Computed values

crystal & symmetry & system & theory & remark & result \\
\hline
amorphous Si44O66 (SiOₓ, x = 1.5) & - & reaction Si-O + HCl → Si-Cl + H-O of one molecule with one Si-O bond, one representative reaction site, 1.63 Å bond, target Si linked to 3 O and 1 Si, leaving-group O linked to 2 Si at 146° to that bond & PBE0-D3(BJ) on r²SCAN+rVV10 geometries & the glass is a bond-switching model & theoretical gap of the cell at Γ (before the molecule comes) 4.65 eV; theoretical gap of the cell at Γ (with the molecule beside it, before it reacts) 4.62 eV \\
the aqueous cleavage of the Mo-O bond of MoO2(OH)-OMoO2OH (a cluster model of MoO3) by OH⁻ & - & 1 further explicit water, etchant at 1 mol/L, hydrolysis & r²SCAN-D4/SMD//B3LYP-D4 & this method missed its lab check; includes the metal's uptake of water; the metal may hold too few waters; with so few waters the separated reactants lie too high, so the etchant seems too reactive; forms with a further bridge, which can be much lower, were left out & Gibbs energy of the reactant complex relative to the separated reactants (25 °C) -126.0 kJ/mol; Gibbs energy of the transition state relative to the separated reactants (Mo-O breaks, 25 °C) -106.6 kJ/mol; Gibbs energy of the product complex relative to the separated reactants (25 °C) -116.7 kJ/mol \\
Mg in the core of a Σ7 (0001) twist GB in hexagonal close-packed Ru & - & occupying Ru lattice sites, 2.26 solutes per nm² & PBEsol + Landauer transport & the same calculation in r2SCAN missed its lab check on pure metals' clean boundaries; may not be converged & specific resistance added to the clean boundary's 0.204 fΩ m²; specific resistance 0.829 fΩ m²; mean electron reflection probability 58.2 %; Landauer conductance per area 0.7016 ×10¹⁵ S/m² \\
Ta substituting for Al at the RuAl(110)/Ti-terminated TiN(111) coincidence interface & - & 1 solute per 1.64 nm², 13:21 surface unit cell match, twist angle 11.3°, TiN strain 1.7% and -1.2% & r2SCAN & not checked against measurements; an idealized interface, with no sites tried inside the TiN & segregation energy from a substitutional site in bulk RuAl (negative if bound) (most stable site) 0.06 eV \\
hawleyite (cadmium(II) sulfide) & - & Bi at the S position (Bi(S)) & r2SCAN & - & distance from the Bi atom to its nearest neighbour, S (charge +5) 2.57 Å; displacement of the Bi atom from the lattice site (charge +5) 1.93 Å; distance from the Bi atom to its nearest neighbour, S (charge +3) 2.66 Å; displacement of the Bi atom from the lattice site (charge +3) 1.43 Å; distance from the Bi atom to its nearest neighbour, Cd (charge +1) 2.83 Å; displacement of the Bi atom from the lattice site (charge +1) 0.02 Å \\
the gas-phase protolysis ReF6 + HCOOH → Re(HCOO)F5 + HF & - & - & ωB97X-D3(BJ) & - & Re-O distance (new bond in the first product) 2.13 Å; Re-O Mayer bond order (new bond in the first product) 1.26; Hirshfeld charge on the Re in the first product 0.86 e; H-F distance (new bond in the second product) 0.93 Å; H-F Mayer bond order (new bond in the second product) 0.97 \\
α-aluminium oxide & R-3c, rhombohedral & Ca-Cu pair (Ca(Al)–Cu(i)), charge +1, spin 1/2, about C1 symmetry, nucleus: Al with 6 O at 1.81 to 2.01 Å and 1 Cu at 2.23 Å, 2.23 Å from the atom with the most spin & HSE06 & the isotropic part lacks core polarization & principal ²⁷Al hyperfine value (smallest in size) -4.39 MHz; principal ²⁷Al hyperfine value (middle in size) -6.87 MHz; principal ²⁷Al hyperfine value (largest in size) -7.42 MHz \\
amorphous Ga-Zn oxide (Ga:Zn = 2:1) & - & Ga atom (with a share of the trapped electrons; neighbours O at 1.85, 1.93 and 2.05 Å; nearest metal Zn at 2.54 Å; 1.77 Å from the defect) at an O vacancy holding one H (charge -1; as H on metal; the missing O was bonded to 2 Ga and 2 Zn; nearest metals Ga at 1.8 Å, Zn at 2.1 Å, Zn at 2.1 Å, Ga at 2.4 Å and Ga at 3.3 Å) & r2SCAN & a learned potential made the glass; metals trap two of the electrons; includes a lasting rearrangement of the glass & gain of s electrons in the atom's sphere (relative to the same atom without the defect) 0.12 \\